{"compound": "ordered In₀.₅Ga₀.₅Se₀.₅Te₀.₅", "system": "substitutional iodine on the selenium site in a sheet, 1 in 9", "method": "r2SCAN+D3(BJ)-ATM", "remark": "doubtful", "work function [eV]": 4.14}
{"compound": "CsLi₂Sb", "space_group": "Pmmn", "system": "(100) surface plane, 19.1 Å film", "method": "LDA", "remark": "doubtful: it includes the strain energy of another functional's geometry", "surface energy [J/m2]": 0.57}
{"compound": "KCaAs", "space_group": "P4/nmm", "system": "(100) surface, 12.7 Å film", "method": "PET-OMAD-S (machine-learned potential)", "surface energy [J/m2]": 0.48}
{"compound": "SrIrCoO₆", "space_group": "P312", "system": "(112̄0) surface plane, 7.6 Å film", "method": "PBEsol", "remark": "doubtful", "net magnetic moment [μB/atom]": 0.08}
{"compound": "TiNiAl₂", "space_group": "P3m1", "system": "(112̄0) surface plane, 5.6 Å film", "method": "HISS", "work function [eV]": 3.74}
{"compound": "BaAg₃Te₃", "space_group": "R3̄", "system": "substitutional selenium on the tellurium site, 1 in 12", "method": "PBEsol", "density of states within about 0.4 eV of the Fermi level [states/eV per atom]": 0.569}
{"compound": "Rb₂MoO₂S₂", "space_group": "C2/c", "system": "substitutional niobium on the molybdenum site, 1 in 4", "method": "PBEsol", "net spin moment of the cell [μB]": 1, "largest spin moment on one atom [μB]": 0.283}
{"compound": "LaAgCdP2", "space_group": "P3m1", "system": "neutral Cd-on-La antisite, 45-atom cell, from the pure elements", "method": "SCAN+rVV10", "remark": "doubtful: it includes the strain energy of another functional's geometry", "formation energy [eV]": 4.93}